DFT results

- CdNi2O4 in Fd-3m, +1.5% biaxial strain in the (110) plane: SevenNet-0 (machine-learned potential) mean atomic volume 12 Å³/atom
- Pd5SiSn in R3m: PBE cell length a 4.258 Å, cell length c 22.52 Å, ρ_calc 9.561 g/cc, average nearest-neighbor distance ⟨dNN⟩ 2.610 Å, shortest Si–X distance (X in the first shell) 2.537 Å, maximum distance from Si to its first-shell neighbors 2.604 Å
- zinc-blende HfC, +2.4% [111] uniaxial strain: PBEsol (remark: without LO-TO splitting) highest optical phonon frequency at Γ 563 cm^-1
- Ge2Ga2Te5 in P-3m1: optB88-vdW mean atomic volume 28 Å³/atom
- Sr2HfSnO6 in P4/mmm, at 4.5 GPa: PBE relative volume variation -2.725 %
- Si8C7Ge in Pm: LAK near-Fermi-level density of states (DOS, window half-width ≈ 0.4 eV) 0.058 states/eV per atom
- ordered Ge0.5Si0.5O2 in C2: SevenNet-0 (machine-learned potential) enthalpy of formation -2.2 eV/atom
- KCsSiF6 in F-43m, +0.75% [110] uniaxial strain: HSE06@PBE calculated min. direct gap 9.416 eV
- Al2BiLaO6 in R32: PBE0@PBE calculated min. direct gap 4.614 eV
- PtAlMo6 in Pm-3: PET-OMAD-S (machine-learned potential) enthalpy of formation -0.2 eV/atom
- C in Ia-3, -1.2% biaxial strain in the (110) plane: rSCAN hole eff. mass (directional harmonic avg.) 0.461 m_e; vs measured: C (diamond, Fd-3m): hole mass 1.1 m_e (single crystal, effective mass from Hall data, natural p-type, Hall measurements)
- Ga4Ag3Ba in P4/mmm: PET-OMat-S (machine-learned potential) bulk modulus B 50 GPa
- ZrHfGe2O8 in I-4, +1% isotropic strain within the (001) plane: PBE average electron effective mass 0.82 m_e
- Cd3BaO4 in Pm-3m: PBE mean atomic volume 16 Å³/atom
- CdPbS2 in R-3m: PBE c33 92.64 GPa, c44 25.96 GPa, Poisson's ratio (Hill) 0.330, polycrystalline longitudinal sound velocity 3.732 km/s, polycrystalline transverse sound velocity 1.881 km/s, Debye temperature (elastic) 218.4 K
- Sn5Ge in F222, (001) biaxial strain, ε∥ = -3%, ε⊥ = 0: PBEsol average nearest-neighbor distance ⟨dNN⟩ 2.879 Å, shortest Ge–X distance (X in the first shell) 2.792 Å, maximum distance from Ge to its first-shell neighbors 3.021 Å